| compound | symmetry | case | functional | remark | result |
|---|---|---|---|---|---|
| rutile MgF2 | P42/mnm | Ir on Mg's site | HSE | - | most positive stable charge 2 e |
| an O vacancy near the interface of amorphous HfO2 on amorphous SiO2 (model 2) | - | 1.2 Å into the amorphous SiO2 from interface 1, total charge 0, reaction: Si-Si + H2 → Si-H + H-Si | r²SCAN + transition-state theory with a kT/h prefactor | one path at one site in one model; an end point may not be fully relaxed; may include a change elsewhere in the stack; the products have a lower arrangement; not checked against measurements | log10 of the ZPE-corrected reverse rate constant in s⁻¹ at 125 °C -10.5; log10 of the ZPE-corrected reverse rate constant in s⁻¹ at 400 °C -0.7 |